crystal & symmetry & theory & result \\
\hline
MgNb$_4$VO$_{12}$ (magnesium niobium vanadium oxide) & P1, triclinic & r2SCAN+U & elastic stiffness constant C$_{44}$ 63.9 GPa; elastic stiffness constant C$_{55}$ 62.3 GPa; elastic stiffness constant C$_{66}$ 42.5 GPa; elastic stiffness constant C$_{14}$ 3.8 GPa; elastic stiffness constant C$_{15}$ 5.1 GPa; elastic stiffness constant C$_{16}$ 8.1 GPa \\
Zn$_2$VN$_3$ (zinc vanadium nitride) & Cmc2$_1$, orthorhombic & r²SCAN & elastic stiffness constant C$_{44}$ 58.9 GPa; elastic stiffness constant C$_{55}$ 61.3 GPa; elastic stiffness constant C$_{66}$ 64.7 GPa \\
Sc$_{11}$Nb$_3$O$_{24}$ (scandium niobium oxide) & P1, triclinic & r²SCAN & elastic stiffness constant C$_{24}$ -4.3 GPa; elastic stiffness constant C$_{25}$ -1.4 GPa; elastic stiffness constant C$_{26}$ 11.2 GPa; elastic stiffness constant C$_{34}$ -7.5 GPa; elastic stiffness constant C$_{35}$ 22.3 GPa; elastic stiffness constant C$_{36}$ -7.0 GPa \\
FeNiB$_2$ (iron nickel boride) & Amm2, orthorhombic & r²SCAN & elastic stiffness constant C$_{44}$ 162 GPa; elastic stiffness constant C$_{55}$ 179 GPa; elastic stiffness constant C$_{66}$ 172 GPa \\